r2SCAN run on tetragonal (P42/nmc) phase of ZrO₂ doped with Co on 6.25% of cation sites, with 3.12% of the O sites vacant for charge compensation, zero pressure, one Zr₃₀Co₂O₆₂ SQS (remark: not checked against measurements) finished: smallest of the three pseudocubic lattice parameters = 5.090 angstrom, intermediate pseudocubic lattice parameter = 5.095 angstrom, largest pseudocubic lattice parameter = 5.188 angstrom
PBEsol run on tetragonal (P42/nmc) ZrO2 with Sr on 6.25% of the cation sites and compensating vacancies on 3.12% of the O sites, clamped to the polar phase's (001) plane at 0% biaxial strain, in its own lowest orientation, one quasi-random Zr30Sr2O62 cell (remark: not checked against measurements; the tetragonal cell is distorted, and is tetragonal only on average) finished: smallest of the three pseudocubic lattice parameters = 5.056 angstrom, intermediate pseudocubic lattice parameter = 5.120 angstrom, largest pseudocubic lattice parameter = 5.279 angstrom
r2SCAN run on Pca2₁ Hf₀.₅Zr₀.₅O₂ with 6.25% Si on the cation sites, epitaxially strained to the (111) plane of the polar phase at 0% biaxial strain, in its own lowest-energy orientation, single Hf₁₅Zr₁₅Si₂O₆₄ SQS (remark: not checked against measurements) finished: smallest of the three pseudocubic lattice parameters = 5.042 angstrom, intermediate pseudocubic lattice parameter = 5.055 angstrom, largest pseudocubic lattice parameter = 5.298 angstrom
r2SCAN+rVV10 run on monoclinic (P21/c) HfO2, clamped to the polar phase's (001) plane at +3% biaxial strain, in its own lowest orientation (remark: not checked against measurements) finished: smallest of the three pseudocubic lattice parameters = 5.074 angstrom, intermediate pseudocubic lattice parameter = 5.169 angstrom, largest pseudocubic lattice parameter = 5.388 angstrom
r2SCAN run on tetragonal (P42/nmc) Hf0.5Zr0.5O2 with Ca on 3.12% of the cation sites and compensating vacancies on 1.56% of the O sites, clamped to the polar phase's (001) plane at 0% biaxial strain, in its own lowest orientation, one quasi-random Zr16Hf15CaO63 cell (remark: not checked against measurements) finished: smallest of the three pseudocubic lattice parameters = 5.056 angstrom, intermediate pseudocubic lattice parameter = 5.086 angstrom, largest pseudocubic lattice parameter = 5.269 angstrom
LDA run on Hf₀.₅Zr₀.₅O₂ in the tetragonal P42/nmc phase, epitaxially strained to the (001) plane of the polar phase at +1% biaxial strain, in its own lowest-energy orientation, single Hf₁₆Zr₁₆O₆₄ SQS (remark: not checked against measurements) finished: smallest of the three pseudocubic lattice parameters = 4.988 angstrom, intermediate pseudocubic lattice parameter = 5.047 angstrom, largest pseudocubic lattice parameter = 5.250 angstrom
PBEsol run on O-deficient, Al-doped monoclinic Hf₀.₅Zr₀.₅O₂ (P21/c), 6.25% of cation sites holding Al and 1.56% of O sites empty for charge neutrality, epitaxially strained to the (111) plane of the polar phase at -2% biaxial strain, in its own lowest-energy orientation, single Hf₁₅Zr₁₅Al₂O₆₃ SQS (remark: not checked against measurements; the monoclinic phase is strongly distorted) finished: smallest of the three pseudocubic lattice parameters = 5.019 angstrom, intermediate pseudocubic lattice parameter = 5.144 angstrom, largest pseudocubic lattice parameter = 5.317 angstrom
r2SCAN+rVV10 run on O-deficient, La-doped monoclinic Hf₀.₅Zr₀.₅O₂ (P21/c), 6.25% of cation sites holding La and 1.56% of O sites empty for charge neutrality, epitaxially strained to the (001) plane of the polar phase at +3% biaxial strain, in its own lowest-energy orientation, single Hf₁₅Zr₁₅La₂O₆₃ SQS (remark: not checked against measurements) finished: smallest of the three pseudocubic lattice parameters = 5.122 angstrom, intermediate pseudocubic lattice parameter = 5.218 angstrom, largest pseudocubic lattice parameter = 5.440 angstrom
PBEsol run on O-deficient, Mg-doped monoclinic HfO₂ (P21/c), 6.25% of cation sites holding Mg and 3.12% of O sites empty for charge neutrality, epitaxially strained to the (001) plane of the polar phase at 0% biaxial strain, in its own lowest-energy orientation, single Hf₃₀Mg₂O₆₂ SQS (remark: not checked against measurements) finished: smallest of the three pseudocubic lattice parameters = 5.023 angstrom, intermediate pseudocubic lattice parameter = 5.203 angstrom, largest pseudocubic lattice parameter = 5.266 angstrom
r2SCAN+rVV10 run on antipolar orthorhombic (Pbca) HfO2 with Al on 3.12% of the cation sites and Ta on 3.12% of the cation sites, stress-free, one quasi-random Hf30AlTaO64 cell (remark: not checked against measurements) finished: smallest of the three pseudocubic lattice parameters = 4.979 angstrom, intermediate pseudocubic lattice parameter = 5.035 angstrom, largest pseudocubic lattice parameter = 5.201 angstrom
PBEsol run on t-phase ZrO₂ (space group P42/nmc) with 3.12 cation% Te, zero pressure, one Zr₃₁TeO₆₄ SQS (remark: not checked against measurements) finished: smallest of the three pseudocubic lattice parameters = 5.078 angstrom, intermediate pseudocubic lattice parameter = 5.078 angstrom, largest pseudocubic lattice parameter = 5.185 angstrom
r2SCAN+rVV10 run on monoclinic (P21/c) Hf0.5Zr0.5O2 with Y on 12.5% of the cation sites and Nb on 12.5% of the cation sites, stress-free, one quasi-random Hf12Zr12Y4Nb4O64 cell (remark: not checked against measurements) finished: smallest of the three pseudocubic lattice parameters = 5.121 angstrom, intermediate pseudocubic lattice parameter = 5.230 angstrom, largest pseudocubic lattice parameter = 5.278 angstrom
r2SCAN+rVV10 run on non-polar orthorhombic (Pbcn) HfO₂ with Mo on 12.5% of the cation sites and charge-compensating vacancies on 6.25% of the cation sites, zero pressure, one Hf₂₆Mo₄O₆₄ SQS (remark: not checked against measurements) finished: smallest of the three pseudocubic lattice parameters = 4.870 angstrom, intermediate pseudocubic lattice parameter = 5.183 angstrom, largest pseudocubic lattice parameter = 5.702 angstrom
r2SCAN+rVV10 run on monoclinic (P21/c) ZrO2 with Si on 12.5% of the cation sites, stress-free, one quasi-random Zr28Si4O64 cell (remark: not checked against measurements; the monoclinic phase is strongly distorted; a more distorted form of the stress-free monoclinic phase is lower) finished: smallest of the three pseudocubic lattice parameters = 5.059 angstrom, intermediate pseudocubic lattice parameter = 5.115 angstrom, largest pseudocubic lattice parameter = 5.347 angstrom
LDA run on tetragonal (P42/nmc) ZrO2 with Y on 6.25% of the cation sites and Nb on 6.25% of the cation sites, stress-free, one quasi-random Zr28Y2Nb2O64 cell (remark: not checked against measurements) finished: smallest of the three pseudocubic lattice parameters = 5.036 angstrom, intermediate pseudocubic lattice parameter = 5.062 angstrom, largest pseudocubic lattice parameter = 5.101 angstrom
r2SCAN run on orthorhombic antipolar Hf₀.₅Zr₀.₅O₂ (space group No. 61, Pbca) containing germanium on 6.25% of its cation sites, epitaxially strained to the (111) plane of the polar phase at +1% biaxial strain, in its own lowest-energy orientation, single Hf₁₅Zr₁₅Ge₂O₆₄ SQS (remark: not checked against measurements) finished: smallest of the three pseudocubic lattice parameters = 5.047 angstrom, intermediate pseudocubic lattice parameter = 5.101 angstrom, largest pseudocubic lattice parameter = 5.261 angstrom